{"formula": "GePbSiSn", "sg": "I2_12_12_1", "xc": "HISS", "remark": "doubtful: it includes the strain energy of another functional's geometry", "enthalpy of mixing ΔH_mix from the I212121 end members Sn2GeSi and Pb2GeSi [meV per atom]": -0.527}